{"formula": "GaAl2Sb3", "sg": "P3m1", "case": "at 8 GPa", "xc": "GGA-PBEsol", "mean atomic volume [Å³/atom]": 25.9}
{"formula": "YInGe2O7", "sg": "C2", "xc": "r2SCAN+rVV10+SOC", "mean atomic volume [Å³/atom]": 13.3}
{"formula": "Be5Zr", "sg": "P6/mmm", "xc": "HISS", "mean atomic volume [Å³/atom]": 10.3}
{"formula": "Mg2Zn3Se2Te3", "sg": "R3m", "xc": "r2SCAN+D4", "mean atomic volume [Å³/atom]": 27.6}